{"compound": "isolated neutral B–Ag atom pair", "system": "most stable electronic state found", "method": "scalar-relativistic r²SCAN", "E(HOMO) at a distance of 1.5 Å [eV]": -4.82, "E(HOMO) at a distance of 1.6 Å [eV]": -4.85, "E(HOMO) at a distance of 1.8 Å [eV]": -4.88}